Computed values

Task: estimate the HSE06 on r2SCAN geometries result for an O atom (neighbours Zn at 1.98 Å (which has 4 O), In at 2.19 Å (6 O), In at 2.23 Å (5 O), In at 2.24 Å (6 O); 2.63 Å from the defect) at an O vacancy holding one H (charge +1; as H on metal; the missing O was bonded to 2 In and 2 Zn; nearest metals Zn at 1.9 Å, In at 2.0 Å, In at 2.4 Å, Zn at 2.5 Å and Zn at 3.8 Å) in amorphous InGaZnO$_4$ (remark: such values missed their lab check; a learned potential made the glass).
Answer: oxygen-17 quadrupolar coupling C_Q -1.65 MHz and η (EFG) 0.71